DFT results

Crystal & Space group & Functional & Result \\
\hline
monoclinic lead nickel tungstate (Pb2NiWO6) & No. 12 & r2SCAN & density 9.956 g/cm³; mean distance to the nearest neighbour 2.075 Å; lattice constant a 9.706 Å; lattice constant b 5.613 Å; lattice constant c 5.666 Å; β of the conventional cell 125.5 ° \\
orthorhombic In2B2PAsSb2 & No. 38 & HSE06 & calculated band gap 0.0 eV \\